Calculations on the (Nb$_{Hf}$ + Sn$_{Hf}$) complex in monoclinic hafnium oxide (P2$_1$/c) (charge 0, spin 1/2, about C1 symmetry, nucleus: Hf with 7 O at 2.03 to 2.25 Å, 3.28 Å from the atom with the most spin) with DD-PBE0 on HSE06 geometries (remark: hardly checked against measurements for such a metal; the isotropic part lacks core polarization) yield a ¹⁷⁷Hf Fermi contact hyperfine interaction of 6.76 MHz and a ¹⁷⁷Hf anisotropic hyperfine parameter b (A∥ = a + 2b) of 0.31 MHz.